isolated slab with 6 metal-atom layers built from bulk P21/c Hf0.5Zr0.5O2 in the (001) orientation, Hf and Zr in alternate planes, with 1 × (O replaced by 2 Cl) on each face per 27 Å² cell by HSE06 on r2SCAN+rVV10 geometries (remark: not checked against measurements; the k-mesh can miss a band edge) → electron affinity (EA) from the bulk conduction band minimum, higher-vacuum-level face 3.92 eV, electron affinity measured from the bulk EC to the lower of the two surface vacuum levels 3.48 eV
unsupported 2-cation-layer (111) slab cleaved from ferroelectric o-ZrO2 (Pca21), polar axis c, bare by one-shot HSE06 on r2SCAN+rVV10 orbitals and geometries (remark: not checked against measurements; the k-mesh can miss a band edge) → bulk-referenced electron affinity (positive polarization face) 2.22 eV, electron affinity of the P− face measured from the bulk EC 2.58 eV
isolated slab with 8 metal-atom layers built from bulk P21/c HfO2 in the (110) orientation, 2×1 cell, bare by r2SCAN+rVV10 (remark: not checked against measurements; the k-mesh can miss a band edge) → bulk-referenced electron affinity (average of the two surfaces) 1.64 eV
free-standing (112)-oriented anatase TiO2 film (I41/amd, 6 cation layers thick), with 1 × (O replaced by 2 Cl) on each face per 29 Å² cell by r2SCAN+rVV10 (remark: not checked against measurements; the k-mesh can miss a band edge) → bulk-referenced electron affinity (average of the two surfaces) 6.28 eV